Calculated properties

With Slack's formula on r²SCAN's elastic constants, we obtain for cubic MgZrF$_{6}$ a Slack-model lattice thermal conductivity κ$_{L}$ at room temperature of 5.8 W m⁻¹ K⁻¹.